Computed values

compound; space group; method; m_h* along b [m_e]; hole effective mass at 6° from the a axis [m_e]; m_h* (6° from c*) [m_e]
ErPN₂; P2₁/m; r²SCAN; 0.21; 0.62; 12